Crystal; Case; Theory; Remark; Result
B2 InPd; -; r2SCAN+SOC + Boltzmann transport; the same calculation in r2SCAN missed its lab check; "phonon-limited resistivity at 295 K 10.5 μΩ cm; phonon-limited resistivity at 373 K 13.3 μΩ cm; phonon-limited resistivity at 673 K 24.1 μΩ cm"
amorphous Si3N4 film surface with NH2 and NH site densities of 4.3 and 4.3 nm⁻², respectively; "H2 adsorbed on a full inhibitor layer of acetic acid (bound by AcOH + NH2* → C2H3O2* + NH3; 4.3 per nm²), lateral cell area: 1.16 nm²"; transition-state theory on HSE06-D3(BJ)//r2SCAN+rVV10; "r2SCAN+rVV10 missed its lab check on layers' densities and losses; one patch of a glass that a learned potential made; the slab has a lower form"; "Arrhenius activation energy of molecular desorption (250 °C) 0.01 eV; log10 of the rate constant of molecular desorption in s⁻¹ (150 °C) 12.5; log10 of the rate constant of molecular desorption in s⁻¹ (250 °C) 12.5; log10 of the rate constant of molecular desorption in s⁻¹ (350 °C) 12.5; log10 of the rate constant of molecular desorption in s⁻¹ (450 °C) 12.5"